DFT results

Ca2Ag (space group Pnma), neutral Ca-on-Ag antisite defect, supercell size: 24 atoms; DFT (PBEsol); D(E) averaged from about 0.4 eV below to about 0.4 eV above E_F 0.892 states/eV per atom
tetragonal chromium monoboride; PBEsol+DMFT; largest long-lived d-shell local moment in the paramagnetic state 0.165 μB; largest instantaneous d-electron local moment 1.868 μB; quasiparticle mass renormalisation 1.230
Mg4La3 (101) (space group I4/mmm), 10.3 Å thick; DFT (PBEsol); WF 3.29 eV
V3IrRh (space group Cmmm); MS-PBEl (remark: doubtful: it includes the strain energy of another functional's geometry); formation energy referenced to the I4/mmm phases of V3Rh2 and V3Ir2 -6.324 meV/atom
BaCu2Sb2 (100) (space group P4/nmm), 9.3 Å thick; DFT-LDA; WF 4.06 eV
B2 YbIr; r2SCAN+SOC (remark: doubtful); D(E) averaged from about 0.2 eV below to about 0.2 eV above E_F 5.740 states/eV per atom
MgY2HfO6 (space group P2_1/c), substitutional F impurity at the O site (site 3 of 3), 1 out of 24; r2SCAN+D3(BJ)-ATM (remark: doubtful: it includes the strain energy of another functional's geometry); substitution energy 2.09 eV
B2 MnPd, substitutional Ni impurity at the Pd site, 1 out of 16; DFT-LDA; D(E) averaged from about 0.4 eV below to about 0.4 eV above E_F 0.744 states/eV per atom; total spin magnetic moment of the cell 0.003 μB; largest local magnetic moment (spin contribution) 3.588 μB
Co3Sn4 (space group R-3m), (0001) surface, 8.8 Å film; r2SCAN meta-GGA; mean nearest-neighbour distance 2.515 Å; slab thickness d between the centres of the outermost atoms 6.850 Å; minimum interatomic distance 2.431 Å
La4PdZn (101) (space group P4/mcc), 7.0 Å thick; r2SCAN meta-GGA; D(E) averaged from about 0.2 eV below to about 0.2 eV above E_F 1.198 states/eV per atom
ScRh2Ni (space group P4/mmm), substitutional Ir impurity at the Rh site, 1 out of 16; DFT-LDA; D(E) averaged from about 0.4 eV below to about 0.4 eV above E_F 1.088 states/eV per atom
Zr2CoNi9 (space group P4/mmm), neutral Co vacancy, supercell size: 48 atoms; BEEF-vdW; D(E) averaged from about 0.4 eV below to about 0.4 eV above E_F 0.769 states/eV per atom; electron spin polarization in an energy window around E_F -53.81 %; total spin magnetic moment of the cell 13.75 μB; largest local magnetic moment (spin contribution) 1.997 μB